Ru(cymene) adsorbed on Ru(10-15) precovered with 8.9 O per nm², 1.69 nm² cell, cymene: p-cymene / RPBE//rev-vdW-DF2 (remark: the same calculation in rev-vdW-DF2 missed its lab check on clean surfaces; the layer has a lower arrangement that the search missed; the search may have missed a lower arrangement of the layer) / formation energy E_f with respect to solid ruthenium and gaseous CH4 and H2 9.64 eV
O interstitial near the amorphous HfO2/amorphous Al2O3 interface, 3.2 Å into the amorphous HfO2 from interface 2, bonded to 1 Al + 1 Hf + 1 O at charge +2, bonded to 1 Al + 2 Hf at charge -2, Fermi level at the VBM of amorphous HfO2, against O2 molecules / r²SCAN (remark: one site in one model; includes a wider rearrangement of the stack; not converged with the cell's size; its depth differs with its charge; not checked against measurements) / E^f (q = +2) 0.44 eV
an O vacancy near the interface of amorphous La2O3 on amorphous SiO2, 3.1 Å into the amorphous La2O3 from interface 1, at a site bonded to 4 La, Fermi level at the VBM of amorphous La2O3, against O2 molecules / HSE06 (remark: one site in one model; a charge may be bound only by the small cell; not checked against measurements) / E^f (q = -1) 10.26 eV
a Ga vacancy near the interface of Al2SiO5 on GaN(0001), 1.5 Å into the GaN from interface 2, the N face, (000-1), of GaN against Al2SiO5, at a site bonded to 4 N, Fermi level at the VBM of GaN, against α-Ga / HISS (remark: one site in one model; the defect moves or rebonds away from this site; a hybrid's energy for a metal is a doubtful reference; not checked against measurements) / E^f (q = +2) 2.71 eV / E^f (q = +1) 5.02 eV
CH3CH2CH2C* on Ir(100) / r2SCAN+rVV10//rev-vdW-DF2 (remark: the same calculation in rev-vdW-DF2 missed its lab check) / formation energy referenced to gas-phase CH4 and H2 1.84 eV
W_Hf near the a-HfO2/monolayer WSe2 interface, 1.8 Å into the amorphous HfO2 from interface 1, at a site bonded to 5 O, Fermi level at the VBM of monolayer WSe2, against bcc W and hcp Hf / HISS (remark: one site in one model; includes a wider rearrangement of the stack; a hybrid's energy for a metal is a doubtful reference; not checked against measurements) / E^f (q = +2) 4.14 eV / E^f (q = +1) 4.41 eV
Ni(CH2CCH2) adsorbed on Ni-terminated δ-Ni2Si(100) (axes b < a < c) precovered with 8.6 SiCl per nm², surface cell area 1.05 nm² / optB88-vdW//rev-vdW-DF2 (remark: the same calculation in rev-vdW-DF2 missed its lab check on clean surfaces; the layer has a lower arrangement that the search missed) / formation energy E_f with respect to solid nickel and gaseous CH4 and H2 5.29 eV
nitrogen substituting for oxygen in amorphous indium gallium zinc oxide (In:Ga:Zn = 2:2:1), O site, pre-defect bonds 1.85/1.86 Å to Ga and 2.25 Å to In, EF = EC, vs. ½N2 and ½O2 / HSE06 (remark: a learned potential made the glass; not checked against measurements, and a related check on crystals missed; one site in one model) / defect formation energy E^f[X^q] for q = +1 5.23 eV
O interstitial near the amorphous HfO2/amorphous InGaZnO4 interface, 3.8 Å into the amorphous HfO2 from interface 1, bonded to 3 Hf at charge +2, bonded to 1 Ga + 2 Hf + 1 In at charge -2, Fermi level at the VBM of amorphous InGaZnO4, against O2 molecules / r²SCAN (remark: one site in one model; the defect moves or rebonds away from this site; not checked against measurements) / E^f (q = 0) 0.44 eV / E^f (q = -1) 2.33 eV
Cl_i defect in amorphous In-Ga-Zn oxide, cation ratio In:Ga:Zn = 3:1:1, where at net charge -1 it sits as a chloride ion forming 2.52 Å, 2.56 Å and 2.71 Å Cl–In bonds, electron chemical potential at the CBM, referred to (1/2)Cl2 / HSE06 (relaxed in HSE06) (remark: a learned potential made the glass; not checked against measurements; one site in one model; includes a lasting rearrangement of the glass) / defect formation energy E^f[X^q] for q = -1 -0.70 eV
SiFN(CH3)2 on the Mo/Si-terminated (110) surface of tetragonal MoSi2 / RPBE//rev-vdW-DF2 (remark: the same calculation in rev-vdW-DF2 missed its lab check) / formation energy against CH4(g), NH3(g), SiH4(g), HF(g) and H2(g) 0.58 eV
Si monovacancy near the interface between Si4O5N2 and Si(001), on the Si side, 3.4 Å from interface 1, site with 4 Si nearest neighbors, Fermi level at the Si valence band maximum, Si reservoir / HISS (remark: one site in one model; a nearby site is lower; a lower state of another sort isn't counted; a broken-symmetry spin state; not checked against measurements) / E^f (q = 0) 4.64 eV
SiH3/RhSi(011) (MnP-type, b < a < c setting, Si-terminated) with 10.1 F/nm² preadsorbed, surface cell area 1.58 nm² / RPBE//rev-vdW-DF2 (remark: the same calculation in rev-vdW-DF2 missed its lab check on clean surfaces; the surface itself rearranges; the layer rearranges into a lower form than its reference; the layer has a lower arrangement that the search missed; may include a further rebuilding of the surface) / formation energy referenced to gas-phase SiH4 and H2 -0.54 eV
Cu(vtms) adsorbed on Al/Cu-terminated θ-CuAl2(101), vtms: vinyltrimethylsilane, SiC5H12 / optB88-vdW//rev-vdW-DF2 (remark: the same calculation in rev-vdW-DF2 missed its lab check) / E_f (vs. Cu(s), CH4(g), SiH4(g), H2(g)) 2.25 eV
F on O's site in amorphous InGaZnO4, at an O site originally bonded to In at 2.05 Å, In at 2.06 Å, In at 2.12 Å, Fermi level at the conduction band minimum, against ½F2 and ½O2 / HSE06 (remark: a learned potential made the glass; not checked against measurements; one site in one model) / defect formation energy E^f[X^q] for q = +1 -0.91 eV
H_i defect in amorphous In-Ga-Sn oxide, cation ratio In:Ga:Sn = 1:1:1, averaged across sites, EF at the CBM, relative to half the H2 energy / HSE06 (remark: a learned potential made the glass; not checked against measurements; some of its traps are shallow in r2SCAN, and may ionise in a larger cell) / defect formation energy E^f[X^q] for q = -1 0.24 eV
CCCHCC on Al/Co-terminated CoAl(110) with 4.4 preadsorbed O atoms/nm², surface cell area 0.91 nm² / RPBE//rev-vdW-DF2 (remark: the same calculation in rev-vdW-DF2 missed its lab check on clean surfaces; the layer rearranges into a lower form than its reference) / formation energy referenced to gas-phase CH4 and H2 8.51 eV / ΔΔE_ads vs. clean surface (positive = weaker binding) 0.05 eV
Al(iPr-amd)I adsorbed on Al-terminated NiAl(100), iPr-amd: N,N'-diisopropylacetamidinate / optB88-vdW//rev-vdW-DF2 (remark: the same calculation in rev-vdW-DF2 missed its lab check; some starts fell apart, so it may be short-lived) / reaction energy of formation from solid aluminum and the gases CH4, NH3, HI and H2 1.65 eV
near-interface H interstitial in HfO2/Ge(001), 0.2 Å into the amorphous HfO2 from interface 1, the upper (001) face of Ge against HfO2, bonded to 1 O at charge +1, bonded to 1 O at charge -1, Fermi level at the VBM of Ge, against H2 molecules / r²SCAN (remark: one site in one model; includes a wider rearrangement of the stack; the H stays a proton, with its electrons on the stack's own atoms; not checked against measurements) / E^f (q = 0) -0.31 eV / E^f (q = -1) -0.06 eV
O vacancy in the near-interface region of amorphous Al2O3 on a single WSe2 layer, in a-Al2O3, 2.1 Å from interface 1, site bonded to 3 Al, EF at the monolayer WSe2 VBM, referenced to molecular O2 / r2SCAN+rVV10 (remark: one site in one model; not converged with the cell's size; a lower structure may be missing; not checked against measurements) / E^f (q = +2) 3.35 eV
near-interface O interstitial in Al2O3/Si(001), 0.6 Å into the Si from interface 2, the lower (001) face of Si against Al2O3, bonded to 2 Si at charge 0, bonded to 2 Al at charge -2, Fermi level at the VBM of Si, against O2 molecules / r²SCAN (remark: one site in one model; its depth differs with its charge; not checked against measurements) / E^f (q = -1) -2.02 eV
interstitial Cl in amorphous In-Ga oxide (In:Ga = 1:5), at a site where it rests at charge -1 as a chloride ion, with Cl bonded to In at 2.57 Å, In at 2.94 Å, Fermi level at the conduction band minimum, against ½Cl2 / r²SCAN (remark: a learned potential made the glass; not checked against measurements; one site in one model; includes a lasting rearrangement of the glass) / defect formation energy E^f[X^q] for q = -1 -1.16 eV
SiH3 on Si-terminated Mo3Si(110) with 5.9 O atoms per nm² preadsorbed, surface cell area 1.35 nm² / optB88-vdW//rev-vdW-DF2 (remark: the same calculation in rev-vdW-DF2 missed its lab check on clean surfaces) / formation energy referenced to gas-phase SiH4 and H2 -0.89 eV / ΔΔE_ads vs. clean surface (positive = weaker binding) 0.10 eV
P vacancy near the pseudomorphic In0.5Ga0.5P/GaAs(001) interface, 3.5 Å into the In0.5Ga0.5P from interface 1, at a site bonded to 2 Ga + 2 In, Fermi level at the VBM of GaAs, against black P / HISS (remark: one site in one model; includes a wider rearrangement of the stack; not checked against measurements) / E^f (q = -2) 6.15 eV
N on O's site near the interface of amorphous Al2O3 on amorphous InGaZnO4, 2.6 Å into the amorphous Al2O3 from interface 2, at a site bonded to 2 Al, Fermi level at the VBM of amorphous InGaZnO4, against N2 molecules and O2 molecules / HSE06 (remark: one site in one model; includes a wider rearrangement of the stack; not converged with the cell's size; an unsure charge correction; its depth differs with its charge; not checked against measurements) / E^f (q = +4) -1.45 eV
Al(CH3CH(CH2)CH3) adsorbed on Al/Cu-terminated η2-CuAl(001) (axes b < c < a) / r2SCAN+rVV10//rev-vdW-DF2 (remark: the same calculation in rev-vdW-DF2 missed its lab check) / formation energy E_f with respect to solid aluminum and gaseous CH4 and H2 2.57 eV
near-interface carbon interstitial in Al2O3/4H-SiC(0001), 1.0 Å into the amorphous Al2O3 from interface 1, the Si face, (0001), of 4H-SiC against Al2O3, bonded to 1 O + 1 Si at charge +2, bonded to 1 Al + 1 H + 1 O + 1 Si at charge -2, Fermi level at the VBM of 4H-SiC, against graphite / r²SCAN (remark: one site in one model; includes a wider rearrangement of the stack; not checked against measurements) / E^f (q = +2) 2.35 eV / E^f (q = +1) 2.97 eV / E^f (q = 0) 4.23 eV
SiCl* on Rh(100) / RPBE//rev-vdW-DF2 (remark: the same calculation in rev-vdW-DF2 missed its lab check) / energy of formation from SiH4(g), HCl(g) and H2(g) -2.99 eV
O-vacancy defect in an a-In-Nb-O film composition of In:Nb = 5:1 (atomic), averaged across sites, EF at the CBM, relative to half the O2 energy / r²SCAN (remark: a learned potential made the glass; not checked against measurements; single trapped electrons weren't searched, and may be lower in hybrids) / defect formation energy E^f[X^q] for q = +2 2.89 eV
O-vacancy defect in an a-In-Ge-O film composition of In:Ge = 5:1 (atomic), averaged across sites, EF at the CBM, relative to half the O2 energy / HISS (remark: a learned potential made the glass; not checked against measurements) / defect formation energy E^f[X^q] for q = +2 3.34 eV
interstitial H near the interface of pseudomorphic Al0.5Ga0.5N on GaN(0001), 6.3 Å into the Al0.5Ga0.5N from interface 1, the Ga face, (0001), of GaN against Al0.5Ga0.5N, bonded to 1 Ga + 1 N at charge +1, bonded to 2 Al + 1 Ga at charge -1, Fermi level at the VBM of GaN, against H2 molecules / r²SCAN (remark: one site in one model; its depth differs with its charge; not checked against measurements) / E^f (q = -1) 4.31 eV
Hf_Zn point defect close to the interface of amorphous HfO2 on amorphous InGaZn4O7, d = 0.2 Å from interface 1 (a-HfO2 side), 4-coordinated by O, EF = EV of a-InGaZn4O7, reservoirs hcp Hf and hcp Zn / r²SCAN (remark: one site in one model; not checked against measurements) / E^f (q = +2) -8.48 eV